DFT results

When magnesium diffusion by exchange with a vacancy in NiSi in Pnma (Si sublattice, paired with V_Si, lattice parameters b < a < c) is calculated with r2SCAN, the net Bader charge of the Mg atom in the transition state is 1.60 e, the magnetic moment of Mg at the transition state is 0.0 μB, the transition-state relaxation volume is 2.7 Å^3, the closest Mg-Ni contact in the saddle-point configuration is 2.36 Å and the closest Mg-Si contact in the saddle-point configuration is 2.60 Å. We ran LAK + Landauer transport on the N-decorated (21-31) twin boundary of hcp-Ru (solute in interstitial positions, 3.21 per nm² of boundary area) (remark: the same calculation in r2SCAN missed its lab check on pure metals' clean boundaries; may not be converged) and found that its segregation-induced change in GB specific resistance is 0.173 fΩ m², its area-normalized resistance is 0.951 fΩ m², its mean electron reflectivity is 59.1 % and its Landauer conductance per unit area is 0.6210 ×10¹⁵ S/m². We ran HSE06-D3(BJ)//r2SCAN+rVV10 on the reaction Zn* + 2 F* + 2 Si(CH3)3(OCH3)(g) → Zn vacancy + Zn(OCH3)2(g) + 2 SiF(CH3)3(g) at a top Zn atom (originally bonded to 5 F) on (110) ZnF₂ (simulation cell with a 1.65 nm² cross-section parallel to the surface) (remark: r2SCAN+rVV10 missed its lab check on which materials etch) and found that its energy of the overall reaction per atom removed is 3.34 eV. When one CH4 molecule in amorphous Si₄₂C₁₀O₆₄ cell representing H-free SiOC with 9 at.% C (lowest-energy site in one cell, centered 3.49 Å from the nearest atom of the pristine glass, shortest contact H–O 2.76 Å) is calculated with r2SCAN+rVV10 (remark: not checked against measurements; the glass is a bond-switching model), the insertion energy (from the gas phase, negative when bound) is -0.36 eV and the vibrational zero-point contribution to the solution energy E_sol is 0.03 eV.